germanium dangling bond back-bonded to three germanium atoms near the interface of GeO$_2$ with Ge(001), 0.9 Å into the Ge from interface 1, total charge -1, reaction: Ge-H + H in a bond of the channel → bare Ge + H2 by r2SCAN meta-GGA (remark: one path at one site in one model; the bonds that change differ from those named; not checked against measurements) -> energy of the initial state relative to the neutral dangling bond alone, H2 in the gas and an electron at the conduction edge of Ge 0.75 eV, energy of the transition state relative to the neutral dangling bond alone, H2 in the gas and an electron at the conduction edge of Ge 1.24 eV, energy of the final state relative to the neutral dangling bond alone, H2 in the gas and an electron at the conduction edge of Ge -0.37 eV